Calculated properties

Compound, Space group, Case, Theory, Remark, Result, lab value
Sr₂Ag₂Bi₂Se₃S₃, P1̄, superlattice with a 2 + 2 repeat, DFT-LDA, doubtful: it includes the strain energy of another functional's geometry, energy of formation -1.0 eV per atom, -
TiTaRe₄, F4̄3m, -, TM, -, density of states within about 0.4 eV of the Fermi level 1.107 states/eV per atom, -
Mn2NiPdAl4, Pmmm, 2 + 2 superlattice, DFT (PBEsol), -, volume 13 Å³ per atom, -
CsScO₂, R3̄m, -, PBEsol+U, -, elastic constant C33 208.0 GPa; elastic constant C44 34.04 GPa; highest zone-centre vibration of the computed cell 496.2 cm⁻¹; Poisson's ratio (Hill average) 0.263; longitudinal speed of sound in a polycrystal 5.691 km/s; transverse speed of sound in a polycrystal 3.227 km/s, -
Hf6SnGeN2, Amm2, 1 + 1 superlattice, DFT (r2SCAN), -, volume 17 Å³ per atom, -
ZrTaV₂Ge₂, P4mm, -, hybrid DFT (HSE06), -, theoretical band gap 0.0 eV, -
Y₆Ga₂CN, P4/mmm, superlattice with a 1 + 1 repeat, PET-MAD-S 1.6 (machine-learned potential), -, shear modulus (Hill average) 68.86 GPa; Young's modulus (Hill average) 166.4 GPa; Poisson's ratio (Hill average) 0.209; longitudinal speed of sound in a polycrystal 5.973 km/s; transverse speed of sound in a polycrystal 3.624 km/s; elastic Debye temperature 424.6 K, -
Co₄Pt₂Cu₃Ni₃, Pmc2₁, superlattice with a 2 + 2 repeat, DFT (PBEsol), -, energy of formation 0.0 eV per atom, -
Nb₂Cr₃Co, R3̄m, -, DFT (PBEsol), -, energy of formation -0.1 eV per atom, -
Ti₄GeBCP, P6̄m2, superlattice with a 2 + 2 repeat, DFT-LDA, -, density of states within about 0.4 eV of the Fermi level 0.461 states/eV per atom, -
Co6NiPt, P4/mmm, 1 + 1 superlattice, PBEsol+DMFT, -, largest lasting moment of a d shell in the paramagnet 0.980 μB; largest instantaneous moment of a d shell 1.676 μB; mass enhancement of the quasiparticles 2.431, -
rock-salt InAs, Fm-3m, -, DFT (r2SCAN), -, lattice constant a 5.686 Å; density 6.855 g/cm³; mean distance to the nearest neighbour 2.843 Å; mean distance from As to its 6 nearest neighbours 2.843 Å, InAs (F-43m): density 5.67 g/cm³